Computed values

Formula & Space group & Case & Functional & Remark & Result \\
\hline
Tl6AsPO8 & #143 & - & MACE-MPA-0 (machine-learned potential) & - & V/N 23 Å³ per atom \\
Hg3SSe2 & #156 & -1.6% strain applied along the [11-20] axis & Stillinger-Weber (force field) & - & lowest optical phonon frequency at Γ (imaginary shown as negative) 22.81 cm^-1 \\
AlPd2Pt & #123 & - & HSE06 & - & θ_D from elastic constants 318.4 K \\
Ga2ZnSe3Te & #1 & - & PET-OMAD-S (machine-learned potential) & - & bulk modulus B 38 GPa \\
Y2InN & R-3m & - & SevenNet-l3i5 (machine-learned potential) & - & bulk modulus B 90 GPa \\
Cd5Pt & #189 & cell parameters taken from PtAg5 & optB88-vdW & - & D(E) averaged from about 0.2 eV below to about 0.2 eV above E_F 0.259 states/eV per atom \\
NbZrGeS6 & #156 & - & LDA & - & V/N 19 Å³ per atom \\
ordered GeS0.5Te1.5 & #8 & - & optB86b-vdW & - & D(E) averaged from about 0.2 eV below to about 0.2 eV above E_F 0.174 states/eV per atom \\
MgLiKSe2 & #119 & - & PBEsol & - & elastic stiffness coefficient c13 10.88 GPa; elastic stiffness coefficient c33 40.87 GPa; elastic stiffness coefficient c44 4.94 GPa; Hill-averaged Poisson ratio 0.296; longitudinal acoustic velocity (polycrystalline average) 3.558 km/s; transverse sound velocity v_t of the polycrystalline aggregate 1.917 km/s \\
FeSb2 & I4/mcm & - & SCAN & - & net magnetization 0.9 μB/atom \\
Mo3WS6Te2 & #156 & under biaxial strain of -1.2% in the (0001) plane & r²SCAN+rVV10 & - & lowest optical phonon frequency at Γ (imaginary shown as negative) 18.02 cm^-1 \\
MnTi3 & #71 & - & PBEsol & - & computed E_gap 0.0 eV \\
Ga4N3P & I-42m & - & HSE06 & - & computed direct gap E_g,dir 1.752 eV \\
HgPb3SeTe3 & #38 & - & PBEsol & - & ΔH_f -0.3 eV atom⁻¹ \\
MoNb2Zr & #123 & - & HSE06 & - & computed E_gap 0.0 eV \\
VWGe2Si2 & #38 & - & PET-OMat-S (machine-learned potential) & without LO-TO splitting & highest Γ-point phonon frequency 346 cm^-1 \\